Y2(CN2)3 (R-3c), N vacancy; r²SCAN with HSE06 band edges; transition level above valence band (+1/0): 3.79 eV; transition level below conduction band (+1/0): 1.43 eV; transition level above valence band (0/-1): 4.26 eV; transition level below conduction band (0/-1): 0.96 eV; transition level above valence band (-1/-2): 4.89 eV; transition level below conduction band (-1/-2): 0.33 eV
Y<sub>4</sub>Ni<sub>6</sub>Al<sub>23</sub> (C2/m), (20-1)-oriented surface, Al termination above Al and Al; r²SCAN; mean surface energy: 1.57 J/m²; mean tensile surface stress averaged over directions: 1.6 N/m
LiGaAs<sub>2</sub>O<sub>7</sub> (C2), (001)-oriented surface, a half-occupied layer of LiGa termination above O; r²SCAN; filled surface states above valence top: 0.82 eV; tensile surface stress averaged over directions: -1.6 N/m
rock-salt RbF, neutral vacant F site (Va<sub>F</sub>), neutral charge state, unpaired electrons: 1; HSE (remark: not checked against measurements); formation energy (against half a free F2 molecule): 6.29 eV
Sc<sub>3</sub>Ni<sub>8</sub>Rh (R3m), Ni vacancy (Va<sub>Ni</sub>) diffusion, path: the easiest; r²SCAN on a learned potential's paths; migration barrier: 1.09 eV
GaN, Mn atom occupying a Ga lattice site next to a Sc atom occupying a Ga lattice site (Mn<sub>Ga</sub>–Sc<sub>Ga</sub>); r²SCAN; transition level above valence band (+2/+1): 0.39 eV; transition level above valence band (+1/0): 0.80 eV; transition level above valence band (0/-1): 1.48 eV
rutile SnO<sub>2</sub> (P4<sub>2</sub>/mnm), Zn atom occupying a Sn lattice site next to a Zn atom occupying a Sn lattice site (Zn<sub>Sn</sub>–Zn<sub>Sn</sub>); HSE (remark: the host may rearrange around Zn_Sn–Zn_Sn(+2); shallow levels aren't counted); highest stable charge: 2 e
Ca<sub>2</sub>Pd<sub>3</sub>GaSi<sub>4</sub> (P-4m2), (100)-oriented surface, CaPd<sub>2</sub>Si<sub>2</sub> termination above CaPdGaSi<sub>2</sub>; r²SCAN; work function: 4.12 eV
Janus SnSeS (P3m1), Se antisite on the S site (Se<sub>S</sub>); HSE (remark: further charges may be stable); transition level above valence band (+2/0): 0.01 eV; transition level below conduction band (+2/0): 1.61 eV
4H-SiC (P63mc), Sc on Si's site next to a vacancy of Si; HSE (remark: Sc_Si–v_Si(-4) may not be converged; Sc_Si–v_Si can rearrange into a lower defect; shallow levels aren't counted); lowest stable charge: -4 e
Ba5Mg2 (Ibam), (021) surface, ending in Ba over Ba and BaMg2; r²SCAN; surface energy: 0.34 J/m²
Cu<sub>3</sub>Sb<sub>0.25</sub>Fe<sub>0.75</sub>S<sub>4</sub> (I-42m), random solid solution; r²SCAN; mixing energy: -0.3 meV/atom; interaction parameter: -0.013 eV per shared site; net spin moment: 0.28 μB/atom; density: 4.50 g/cm³; volume above Vegard's law: -0.1 %
β-ReCl<sub>4</sub>, (001)-oriented surface, Cl termination above Cl and Cl, from the bulk band edges; HSE; electron affinity: 5.22 eV
VNiP (Pnma), neutral vacant P site (Va<sub>P</sub>), P-rich; r²SCAN; defect formation energy: 3.57 eV
ScNi2Ga (Fm-3m), (100) surface, ending in half a plane of Ni over ScGa; r²SCAN; surface energy: 1.97 J/m²
RbTlPbS<sub>2</sub> (C2/m); r²SCAN+rVV10; nearest neighbours (Pb–S): 2.63 Å; nearest neighbours (Tl–S): 2.91 Å; nearest neighbours (Rb–S): 3.28 Å
Ba<sub>2</sub>Sn (Pnma), (100)-oriented surface, Ba termination above Ba; r²SCAN; tensile surface stress averaged over directions: 0.6 N/m
CuAu-ordered Ga<sub>2</sub>AsP, native P interstitial (P<sub>i</sub>); HSE; transition level above valence band (+1/0): 0.77 eV; transition level below conduction band (+1/0): 1.12 eV; transition level above valence band (0/-1): 1.01 eV; transition level below conduction band (0/-1): 0.88 eV
zinc-blende BN, interstitial Mo (Mo<sub>i</sub>) diffusion, 2+ charge state; r²SCAN (remark: this method missed its lab check); migration barrier (in all three dimensions): 1.78 eV
Ba<sub>3</sub>Mn<sub>2</sub>IrO<sub>9</sub> (R-3m), (10-11)-oriented surface, Ba termination above O, from the bulk band edges; r²SCAN; electron affinity: 3.69 eV
ferroelectric orthorhombic HfO<sub>2</sub>, Zr atom occupying a Hf lattice site next to a vacant Hf site (Zr<sub>Hf</sub>–Va<sub>Hf</sub>); PBE0 (remark: the host may rearrange around Zr_Hf–v_Hf(-1); Zr_Hf–v_Hf can rearrange into a lower defect); transition level above valence band (-1/-2): 2.22 eV
Ag3BiO3 (I41), interstitial Bi; HSE (remark: further charges may be stable); transition level above valence band (+3/+1): 1.19 eV; transition level below conduction band (+3/+1): 1.43 eV; transition level above valence band (+1/0): 1.58 eV; transition level below conduction band (+1/0): 1.04 eV; transition level above valence band (0/-1): 1.60 eV; transition level below conduction band (0/-1): 1.02 eV
Hg<sub>3</sub>ZnS<sub>4</sub> (P-43m), (110)-oriented surface, S termination above 2 Hg, from the bulk band edges; HSE; electron affinity: 5.30 eV
Ca<sub>3</sub>Si<sub>8</sub>P<sub>14</sub> (P2<sub>1</sub>/c), Se atom occupying a P lattice site (Se<sub>P</sub>), site 4e at 0.41 0.1 0.29, in the growth that favours it most; r²SCAN with HSE06 band edges; formation energy with Fermi level at valence band top (charge +1): 0.89 eV; formation energy with Fermi level at valence band top (charge 0): 1.93 eV; formation energy with Fermi level at valence band top (charge -1): 3.07 eV